crystal & symmetry & system & method & remark & orientationally averaged effective hole mass (harmonic average) [m_e] \\
\hline
tetragonal Hf2GeSiO8 & I-4, No. 82 & - & RPBE & doubtful & 1.503 \\
rhombohedral AgNbO3 & R-3c, No. 167 & - & DFT-PBEsol & - & 1.571 \\
monoclinic InGaAl2O6 & Pm, No. 6 & 2 + 2 superlattice & revPBE & doubtful & 4.667 \\
tetragonal Sc2AlInN4 & I-4m2, No. 119 & 1 + 1 superlattice & DFT-PBE & - & 0.681 \\
In2AlGaP2As2 & Pm & 3 + 3 superlattice & DFT (LDA) & - & 0.119 \\
trigonal WMoS2TeSe & P3m1, No. 156 & 2 + 2 superlattice & PBE+D3(BJ) & doubtful: the gap is so narrow that the bands may be inverted & 1.062 \\
trigonal InBN2 & P3m1, No. 156 & - & WC & - & 0.381 \\
Cs2SnPbCl6 & P4/mmm & 1 + 1 superlattice & DFT-PBEsol & - & 0.117 \\